Computed values

| Crystal | Method | Zr-Cl distance (reacting bond in the first reactant) [Å] | Zr-Cl Mayer bond order (reacting bond in the first reactant) | Hirshfeld charge on the Zr in the first reactant [e] | H-H distance (reacting bond in the second reactant) [Å] | H-H Mayer bond order (reacting bond in the second reactant) |
|---|---|---|---|---|---|---|
| homogeneous gas-phase protolytic reaction between ZrH3Cl and H2 producing ZrH4 and HCl | ωB97X-D3(BJ) | 2.31 | 1.12 | 0.70 | 0.76 | 1.00 |